Within GW (G₀W₀@LDA), TiSnS4 [P-3m1] is found to have a computed band gap of 1.0 eV.

Cd1 Ce2 Hg1 O6 [R32] ((11-20) biaxial strain, ε = +3.6%) was studied in CHGNet 0.3.0+D3(BJ) (machine-learned potential), where its E_strain equals 11.41 meV per atom and its average of the two in-plane principal stresses (tension taken as positive) equals 3.317 GPa.

Experimentally, unstrained Nb2InC (P63/mmc) has a band gap of 0 eV (a metal, no gap). Within GGA-PBEsol, Nb2InC [P63/mmc] (on the lattice of Hf2InC) is found to have a computed band gap of 0.0 eV.

Within GGA-PBEsol, Ga3AlSb2As2 [Cm] is found to have a mean distance d_avg of the 4 nearest atoms from the Sb site of 2.606 Å.

Within GGA-PBE, P2 Zn3 [Ia-3] ((001) biaxial strain, ε = +1%) is found to have an E_strain of 1.047 meV per atom and an average of the two in-plane principal stresses (tension taken as positive) of 1.005 GPa.

Within GGA-PBE, CaF2-type PtAl2 is found to have a B0 of 129 GPa.

Within HSE, PbCdSe2 [R-3m] (at 1 GPa) is found to have a computed band gap of 0.9 eV.

Bi4 F6 Fe3 O6 [I-43m] was studied in PBE+U, where its unit-cell parameter a equals 8.501 Å.